When Ca2Pd3Si in R-3m (+1% isotropic strain within the (11-20) plane) is calculated with DFT-PBEsol, the minimum optical phonon frequency ω_min at the Γ point (imaginary modes negative) is 84.53 cm^-1.
When CaClI in C2/m (uniaxial strain ε = -3% along [001]) is calculated with HSE06+D3, the minimum optical phonon frequency ω_min at the Γ point (imaginary modes negative) is 43.79 cm^-1.
When AlAs3N3P in P3m1 is calculated with DFT-r2SCAN, the minimum optical phonon frequency ω_min at the Γ point (imaginary modes negative) is -55.93 cm^-1.
When Hg2CdZnO4 in I-42m is calculated with DFT-r2SCAN, the minimum optical phonon frequency ω_min at the Γ point (imaginary modes negative) is 28.65 cm^-1.